{"compound": "SnGeSi", "space_group": "Imma, no. 74", "method": "GGA-PBEsol", "volume [Å³/atom]": 25.4}
{"compound": "NbW2SnS8", "space_group": "P3m1", "system": "neutral S vacancy (site 4 of 8), 36-atom cell, from the pure elements", "method": "r²SCAN+rVV10", "defect formation energy [eV]": 2.63}
{"compound": "SrMgGe", "space_group": "Pnma, no. 62", "method": "HISS", "computed band gap [eV]": 0.53}
{"compound": "HfZr₂CN₂", "space_group": "I4/mmm, no. 139", "system": "(100)-oriented surface, d_slab = 9.7 Å", "method": "HSE", "computed band gap [eV]": 0.00}
{"compound": "SrRu2SiP", "space_group": "I4mm", "system": "(100) surface, 8.2 Å film", "method": "HSE", "density of states within about 0.2 eV of the Fermi level [states/eV per atom]": 0.405}
{"compound": "Sc₃MnAl₃Si₂", "space_group": "P31m, no. 157", "system": "neutral point defect V_Sc, cell size N_atoms = 27", "method": "r²SCAN+rVV10", "remark": "not the ground state; doubtful", "net spin moment of the cell [μB]": 6.811}
{"compound": "Y6ScGaN8", "space_group": "P2/m", "method": "DD-RSH-CAM", "computed widest gap near the Fermi level [eV]": 1.387, "computed gap between filled and empty levels [eV]": 1.387}
{"compound": "Sc2S3", "space_group": "R-3", "system": "Ti substituting for Sc (site 1 of 3), 1 in 12", "method": "GGA-PBEsol", "substitution energy [eV]": 1.63}
{"compound": "ScInSnF₆", "space_group": "P3, no. 143", "method": "vdW-DF-C09", "computed smallest direct gap [eV]": 3.310}
{"compound": "Cu₁₁Ga₃", "space_group": "Pm, no. 6", "system": "neutral point defect V_Cu (site 3 of 6), Ga-rich limit, 28-atom supercell", "method": "GGA-PBEsol", "defect formation energy [eV]": 0.85}
{"compound": "BaMgAsH", "space_group": "P4/nmm", "system": "(100) surface, 11.0 Å film", "method": "BEEF-vdW", "electron affinity [eV]": 2.72}
{"compound": "Sb2Ga2STe5", "space_group": "Cm", "method": "r²SCAN+D3(BJ)", "mean distance from Te to its 2 nearest neighbours [Å]": 2.823}
{"compound": "GaSH", "space_group": "P1, no. 1", "method": "DD-RSH-CAM", "computed widest gap near the Fermi level [eV]": 3.823, "computed gap between filled and empty levels [eV]": 3.823}
{"compound": "CoNi₂Zn", "space_group": "P4/mmm, no. 123", "method": "N12", "remark": "doubtful: it includes the strain energy of another functional's geometry", "energy of formation [eV/atom]": -0.11}
{"compound": "ScHfPt4Si2", "space_group": "Amm2", "method": "r²SCAN+SOC", "energy of formation [eV/atom]": -1.14}
{"compound": "Ca₂Sc₃InO₈", "space_group": "Cm, no. 8", "method": "SevenNet-0 (machine-learned potential)", "energy of mixing from CaSc2O4 and CaIn2O4 in the Cmcm structure [meV/atom]": 5.800}
{"compound": "Ru2Al3", "space_group": "I4/mmm", "system": "Ni substituting for Al (next to 9 Al and 5 Ru), 1 in 27", "method": "HSE", "substitution energy [eV]": 2.10}
{"compound": "RuCo2Cu", "space_group": "R3m", "method": "SevenNet-l3i5 (machine-learned potential)", "shear modulus (Hill average) [GPa]": 57.78, "Young's modulus (Hill average) [GPa]": 157.7, "elastic constant C11 [GPa]": 313.9, "elastic constant C12 [GPa]": 171.9, "elastic constant C13 [GPa]": 116.7, "elastic constant C33 [GPa]": 315.7}
{"compound": "Ba₂TaRuO₆", "space_group": "Cmmm, no. 65", "method": "PBEsol+DMFT", "largest lasting moment of a d shell in the paramagnet [μB]": 0.512, "largest instantaneous moment of a d shell [μB]": 1.354}
{"compound": "Ra2GeO4", "space_group": "I4/mmm", "system": "(001) surface, 20.0 Å film", "method": "GGA-PBEsol", "ionization energy [eV]": 2.90}
{"compound": "H2MnSeO5", "space_group": "C2/c", "system": "neutral H vacancy, 36-atom cell, from the pure elements", "method": "r²SCAN", "remark": "not the ground state", "defect formation energy [eV]": 1.27}
{"compound": "TiAl₃N₄", "space_group": "I4/mmm, no. 139", "system": "(100)-oriented surface, d_slab = 4.1 Å", "method": "r²SCAN", "density of states within about 0.2 eV of the Fermi level [states/eV per atom]": 0.597}
{"compound": "ScAl₂Si₂", "space_group": "P3̄m1, no. 164", "system": "(101̄1)-oriented surface, d_slab = 9.3 Å", "method": "r²SCAN+rVV10", "density of states within about 0.2 eV of the Fermi level [states/eV per atom]": 0.355}
{"compound": "Sc₂Ag₂SnS₆", "space_group": "C2/m, no. 12", "system": "neutral point defect S_Ag, 33-atom supercell, elemental reference states", "method": "r²SCAN+SOC", "remark": "doubtful: it includes the strain energy of another functional's geometry", "defect formation energy [eV]": 1.79}
{"compound": "PbGeTeO₆", "space_group": "P312, no. 149", "system": "(112̄0)-oriented surface, d_slab = 10.2 Å", "method": "GGA-PBEsol", "electron affinity [eV]": 4.89}
{"compound": "Ca₂AgAuAs₂", "system": "(112̄0) surface slab, slab thickness of about 9 Å", "method": "GGA-PBEsol", "electron affinity [eV]": 3.72}
{"compound": "LaCu₂InGe", "space_group": "P4/nmm, no. 129", "system": "(100)-oriented surface, d_slab = 4.3 Å", "method": "GGA-PBEsol", "work function [eV]": 4.03}
{"compound": "As₂Se₃", "space_group": "C2/m, no. 12", "system": "point defect Au_As (6-fold site), 1 out of 12", "method": "r²SCAN+rVV10", "lattice constant a [Å]": 13.56, "lattice constant b [Å]": 3.774, "lattice constant c [Å]": 9.739, "mean distance from the doped site to its 6 nearest neighbours [Å]": 2.726, "change in volume per atom [%]": 2.763}
{"compound": "CdZn₄Te₅", "space_group": "Cm, no. 8", "method": "LDA", "computed widest gap near the Fermi level [eV]": 0.948, "computed gap between filled and empty levels [eV]": 0.948}
{"compound": "TiRuO₃", "space_group": "P2₁/m, no. 11", "system": "(010)-oriented surface, d_slab = 11.0 Å", "method": "PBEsol+U", "ionization energy [eV]": 3.84}
{"compound": "Sr₅Ca₂", "space_group": "C2/c, no. 15", "system": "(001)-oriented surface, d_slab = 10.6 Å", "method": "GGA-PBEsol", "remark": "doubtful", "density of states within about 0.2 eV of the Fermi level [states/eV per atom]": 1.491}
{"compound": "SnPt15Al8", "space_group": "Cm", "method": "r²SCAN+SOC", "density of states within about 0.4 eV of the Fermi level [states/eV per atom]": 0.294}